* RhAl (Pm-3m), v_{Rh}: PBEsol (remark: the same calculation in r2SCAN missed its lab check on diffusion in compounds) defect formation energy (effective), E_f^eff, for the on-stoichiometry crystal at 300 °C 0.93 eV
* pristine NiSi(010) in the Pnma setting with b as the smallest lattice parameter, Cl atom (in Cl3Ta; bonded to Ta, and to Ni of the surface; one of 2 alike) of reacted TaCl5 (split into Cl3Ta (on Ni and Si) and 2 × Cl (on Si)), coverage 0.89 per nm²: r2SCAN+rVV10 (remark: the thin slab distorts; the surface is metastable, as it has a lower form; other products may be lower) Cl-Ta bond distance 2.36 angstrom, chlorine–nickel bond distance to the surface 2.40 angstrom, perpendicular height above the outermost heavy atom of the adsorbate-free substrate 2.6 angstrom
* zinc-blende SiGe (F-43m), vacancy of Ge next to a vacancy of Si, an ordered alloy, charge +1, spin 1/2, about Cs symmetry, nucleus: Si with 3 Ge at 2.42 to 2.54 Å, 3.65 Å from the atom with the most spin, mean of 2 alike: PBEsol on HSE06 geometries ∫(ρ↑ − ρ↓) dV over the atom's Voronoi cell 0.019 electrons
* a-Al2O3 with an OH site density of 7.2 sites/nm², reaction O-H* + AlMe2(OiPr) → O-AlMe(OiPr)* + CH4 (AlMe2(OiPr) = isopropoxodimethylaluminium) at a full inhibitor layer of aniline (bound by aniline + OH* → C6H6N* + H2O; 4.5 per nm²), 1.11 nm² cell, gas at 10 Pa: transition-state theory on optB88-vdW//r2SCAN+rVV10 (remark: not checked against measurements; one patch of a glass that a learned potential made; the slab has a lower form; with estimated vibrations) log10(net TOF / s⁻¹) at 150 °C, without competing reactions -13.7, log10(net TOF / s⁻¹) at 250 °C, without competing reactions -12.1, log10(net TOF / s⁻¹) at 350 °C, without competing reactions -11.0
* Ge–Ge scission by HF in aqueous media (germanium modeled as the Ge(GeH3)2(OH)–GeH3 cluster), 3 further explicit waters, etchant at 1 mol/L, direct path with no adduct: PBE0-D3(BJ)/SMD//B3LYP-D4 (remark: this method missed its lab check) ΔG of the reactant complex vs. separated reactants (25 °C) 11.2 kJ mol⁻¹, Gibbs energy of the first transition state relative to the separated reactants (Ge-F forms, Ge-Ge breaks and 2 H transfers, 25 °C) 137.6 kJ/mol, Gibbs free energy change from the separated reactants to the bond-cleaved intermediate bearing a new group on the central atom at 25 °C 130.9 kJ mol⁻¹, ΔG of the product complex vs. separated reactants (25 °C) 19.6 kJ mol⁻¹
* monoclinic HfO2, v_{O}–Ti_{Hf} pair, charge -2, spin 1, on the O site with 4 Hf at a mean 2.20 Å, about C1 symmetry, nucleus: Hf with 6 O at 2.03 to 2.26 Å, 3.41 Å from the atom with the most spin: DD-PBE0 on HSE06 geometries ∫(ρ↑ − ρ↓) dV over the atom's Voronoi cell 0.020 electrons
* pair of neutral Kr and Ru atoms in vacuum, lowest electronic state found: scalar-relativistic r2SCAN energy of the next electron configuration found above the lowest at 0.3 Å separation 0.88 eV, energy of the next electron configuration found above the lowest at 0.4 Å separation 0.40 eV, energy of the next electron configuration found above the lowest at 1 Å separation 0.21 eV, energy of the next electron configuration found above the lowest at 1.1 Å separation 0.19 eV, energy of the next electron configuration found above the lowest at 1.2 Å separation 0.95 eV, energy of the next electron configuration found above the lowest at 1.4 Å separation 0.77 eV
* Al3Zr (Pm-3m), Al_{Zr}: r2SCAN + dilute-defect thermodynamics (remark: not checked against measurements) effective E_f of the defect in stoichiometric material at low T 1.56 eV
* hcp Pb (P63/mmc): r2SCAN (remark: not checked against measurements; the lattice has imaginary phonons at 295 K in one or more functionals) (ħω_p,a)² 74.9 eV², squared Drude plasma frequency (ħω_p)² along c 85.0 eV²
* Al-terminated Al3Ti(110) with one Al atom in the surface plane replaced by B: rev-vdW-DF2 (remark: this method missed its lab check on pure metals) substitution energy of B for Al (B referenced to gas-phase BH3 minus 3/2 H2, Al to solid Al) 0.33 eV, E_segr from a like site at 5.4 Å depth to this site (negative if exothermic) -0.54 eV
* amorphous In-Ga-Zn oxide (In:Ga:Zn = 1:3:2), In atom (neighbours O at 2.11, 2.15, 2.19, 2.20, 2.24 and 2.28 Å; nearest metal Ga at 3.01 Å), defect-free, quenched sample 5: r2SCAN (remark: not checked against measurements; a learned potential made the glass) In 1s XPS binding energy shift (initial-state approximation) referenced to the mean of all In sites in the defect-free film 0.05 eV
* InGaZnO4 (P2/m), Mn_{Ga}, with its cations ordered, in its lowest form at each charge: DD-r2SCAN (remark: the supercell may bias an open shell's anisotropy; not checked against measurements) gradient of formation energy against tensile biaxial strain, (001) plane, charge +1, p-type limit (E_F at VBM) 33 meV/%, linear coefficient of E_f(ε) for uniaxial stress in the [100] direction, ε > 0 in tension, charge state +1, ε_F at the VBM 30 meV/%
* t-PtBi2, r2SCAN structure: PBEsol + Boltzmann transport with a constant mean free path (remark: the same calculation in r2SCAN missed its lab check; without dispersion, so weakly bound layers or chains may lie too far apart) normal Hall coefficient at 295 K (low field along a, negative for n-type conduction) 7.39 ×10⁻¹⁰ m³/C, normal Hall coefficient at 295 K in a weak magnetic field parallel to c (negative for n-type conduction) 7.10 ×10⁻¹⁰ m³/C, direction-averaged ordinary low-field Hall coefficient R_H at 295 K (negative for electrons) 7.29 ×10⁻¹⁰ m³/C
* free-standing (001) slab of polar orthorhombic (Pca21) ZrO2 with 6 cation layers, polar axis c, with 4 H2O taken up on each face per 27 Å² cell, faces named by its polarization as cut: HSE06 on r2SCAN+rVV10 geometries (remark: not checked against measurements; the film left that phase as it relaxed, and what it became depends on the search; some molecules are loosely bound and turn easily; sensitive to the arrangement of H; the k-mesh can miss a band edge) ionisation potential at the positive polar surface 6.11 eV, ionization potential (IP) of the negative polar face 7.65 eV, electron affinity (positive polarization face) 1.08 eV, χ (P⁻ surface) 2.61 eV, theoretical VBM–CBM gap (counting any surface states) 5.03 eV
* aqueous reaction between the HF2⁻ anion and SiH3-Cl that breaks the Si–Cl bond, 3 further explicit waters, etchant at 1 mol/L, associative path: r2SCAN-D4/SMD//B3LYP-D4 (remark: this method missed its lab check; no saddle was found, so a constrained structure stands in for it) relative Gibbs energy of TS1 (Si-F formation, 25 °C, separated reactants taken as zero) 23.5 kJ mol⁻¹, ΔG‡(TS2) with respect to the separated reactants for Si–Cl bond scission at 25 °C -3.6 kJ mol⁻¹
* β-Ga2O3, H_{i}–Al_{Ga} pair, charge +1, on the Ga site with 6 O at 1.94 to 2.08 Å: r2SCAN (remark: such values missed their lab check) mean initial-state O 1s binding energy shift of 2 atoms at 1.5 Å from the defect centre, relative to the pristine crystal 0.29 eV, initial-state shift in O 1s core-electron binding energy (ΔCEBE) from its perfect-crystal value, for a single atom 2.0 Å from the defect center 0.32 eV, initial-state shift in O 1s core-electron binding energy (ΔCEBE) from its perfect-crystal value, for a single atom 2.2 Å from the defect center 2.20 eV, initial-state shift in O 1s core-electron binding energy (ΔCEBE) from its perfect-crystal value, for a single atom 2.8 Å from the defect center 0.15 eV, mean initial-state O 1s binding energy shift of 2 atoms at 3.0 Å from the defect centre, relative to the pristine crystal 0.23 eV, mean initial-state O 1s binding energy shift of 2 atoms at 3.5 Å from the defect centre, relative to the pristine crystal 0.39 eV
* polar orthorhombic (Pca21) HfO2 with Sc on 6.25% of the cation sites and Nb on 6.25% of the cation sites, stress-free, one quasi-random Hf28Sc2Nb2O64 cell, single domain, axis 1 the long one and 3 along the polarization as counted from fluorite: HSE06 (remark: not checked against measurements) d33 -1.5 pm/V, d31 -5.1 pm/V, d32 -1.5 pm/V, d15 -4.2 pm/V, d24 5.9 pm/V, effective piezoelectric coefficient d33,f of a clamped film along c -3.24 pm/V
* amorphous InZnO_x (In/Zn = 1/3), Zn atom (bonded to 4 O; 3.98 Å from the defect) at an O vacancy holding two H (charge +2; as one H on metal and a hydroxyl; the missing O was bonded to 1 In and 3 Zn; nearest metals Zn at 1.9 Å, Zn at 1.9 Å, In at 2.4 Å, Zn at 2.5 Å and Zn at 3.0 Å): LAK on r2SCAN geometries (remark: such values missed their lab check; a learned potential made the glass) ⁶⁷Zn quadrupole coupling constant (C_Q) -18.7 MHz
* Si substituting for Al at the coincidence interface of Al-terminated θ-CuAl2(001) with TiN(001), one solute atom per 0.72 nm², matched at 1:4 surface cells, rotated by 0°, TiN strained by 0.3% and 0.3%: RPBE (remark: not checked against measurements; an idealized interface, with no sites tried inside the TiN; the solute relaxes over 1 Å off that site) segregation energy at the most stable site, relative to a substitutional site in bulk CuAl2 (negative = favorable segregation) 0.05 eV
* [Hf(OH)3(H2O)4]⁺(aq), pentagonal bipyramidal, singlet: ωB97M-V/SMD//B3LYP-D4 with no outer waters IAO partial charge of Hf 1.71 e, IAO group charge averaged over the water ligands 0.19 e, mean IAO partial charge on the OH ligands -0.49 e, IAO charge on the most positive H 0.442 e
* missing oxygen atom in amorphous In-Ga-Zn oxide with In, Ga and Zn in the atomic ratio 1:2:1, mean over 3 sites with 3 Ga around the O site: HSE06 (remark: a learned potential made the glass; not checked against measurements; the RPA puts such levels lower in energy) E_CBM - E(2+/0) 0.30 eV, E_CBM − ε(+2/0), with any energy-lowering hop made in each charge state -0.05 eV, ε(+2/0) below the CBM, with both charge states at the same site 0.30 eV
* the gas-phase ion-pair formation e⁻ + Si2H5(NiPr2) → SiH3SiH2NCH(CH3)2⁺ (rearranged) + iPr⁻ + e⁻, parent molecule: (diisopropylamino)disilane: r2SCAN-D4//ωB97X-D3(BJ) (remark: not checked against measurements) reaction threshold energy from thermochemistry at 0 K 8.14 eV
* the aqueous cleavage of the Ge-Ge bond of GeF3-GeH3 (a cluster model of germanium) by F⁻, 3 further explicit waters, etchant at 1 mol/L, an alternative to the lowest path found, associative path: r2SCAN-D4/SMD//B3LYP-D4 (remark: this method missed its lab check; rough, as a constrained structure stands in for a saddle; ωB97M-V's barriers for Ge and SiGe are far above those from measured etch rates) largest free energy barrier at 25 °C measured from the reactants or any preceding minimum 127.4 kJ mol⁻¹
* otherwise clean silicon (001)-(2×1) surface, reaction SiH3* → SiH2* + H* (decomposition of an adsorbed fragment; the group's H moves to a surface Si atom that is bonded to its site, and its Si atom bonds to a surface Si atom that is bonded to its site) at neighbouring atoms of two dimers in one row (Si-SiH3 and Si-H), 2.36 nm² cell: transition-state theory on HSE06-D3(BJ)//r2SCAN+rVV10 (remark: r2SCAN+rVV10 missed its lab check on barriers; a state with two lone dangling bonds may have a lower, spin-polarized form) base-10 logarithm of the barrier-crossing rate constant in s⁻¹ at 400 °C 7.5, base-10 logarithm of the barrier-crossing rate constant in s⁻¹ at 600 °C 8.5, base-10 logarithm of the barrier-crossing rate constant in s⁻¹ at 800 °C 9.2, base-10 logarithm of the barrier-crossing rate constant in s⁻¹ at 1000 °C 9.6
* Sc-substituted wurtzite GaN (41.7% cation-site substitution), (0001) film at +2% biaxial strain, one quasi-random Ga28Sc20N48 cell, single domain: r2SCAN+rVV10 (remark: this method missed its lab check) effective thin-film piezoelectric coefficient d33,f (substrate-clamped, along the surface normal) 18.94 pm/V
* O-deficient Sn-doped monoclinic Hf0.5Zr0.5O2 (P21/c), 6.25% of cations replaced by Sn and 1.56% of O sites vacant without charge compensation, stress-free, one quasi-random Hf15Zr15Sn2O63 cell: PBEsol (remark: not checked against measurements) total energy relative to the ferroelectric orthorhombic phase (Pca21) -41.4 meV per formula unit
* Ga dangling bond with two As and one O back-bond near the Al2O3/cation-terminated In0.5Ga0.5As(001) interface, 0.5 Å into the In0.5Ga0.5As from interface 2, the lower cation-terminated (001) face of In0.5Ga0.5As against Al2O3, total charge 0, reaction: Ga• + H2O → Ga-OH + H: HSE06 + transition-state theory with a kT/h prefactor (remark: one path at one site in one model; the released atom ends up bonded, not free; the products have a lower arrangement; not checked against measurements) log10 of the ZPE-corrected reverse rate constant in s⁻¹ at 125 °C 9.8, log10 of the ZPE-corrected reverse rate constant in s⁻¹ at 400 °C 11.3
* R-type WSe2 homobilayer switching from AbA BcB to AbA CaC stacking by interlayer sliding, at +2% biaxial strain, sites lettered from the bottom, anions in capitals: LDA (remark: not checked against measurements) lattice constant (fixed at the monolayer value under this strain) 3.317 angstrom, change in electrostatic potential difference across the slab (vacuum above minus vacuum below) 154.1 mV, switchable 2D sheet polarization (half the size of the change in dipole per area normal to the plane) 0.682 pC/m, activation energy for interlayer sliding 20.49 meV per unit cell, area-normalised energy barrier to interlayer sliding 2.150 meV Å⁻², critical shear stress for interlayer sliding 576 MPa
* half-Heusler MgNiSb: r2SCAN unit-cell parameter a 6.0334 angstrom [experimental value: a = 6.045 Å (C1_b)]
* acetone adsorbed on bare Co(0001), coverage 1.19 per nm², intact: r2SCAN+rVV10 q_ads (Bader, net) -0.56 e, adsorption-induced work function change -0.95 eV, magnitude of the net Hirshfeld spin moment on the adsorbate 0.11 Bohr magnetons
* HF + bare WC(0001) (W-terminated) system, coverage 1.14 per nm², intact: r2SCAN+rVV10 shortest F-W bond length between adsorbate and surface 2.38 angstrom, largest Δr(F–H) upon adsorption 0.044 angstrom
* polar orthorhombic (Pca21) Hf0.5Zr0.5O2, (011) film at +3% biaxial strain, one quasi-random Hf16Zr16O64 cell: r2SCAN+rVV10 CN_eff(Hf) 6.5, average bond length of Hf 2.143 angstrom, CN_eff(Zr) 6.5, average bond length of Zr 2.154 angstrom, CN_eff(O) 3.3, average bond length of O 2.149 angstrom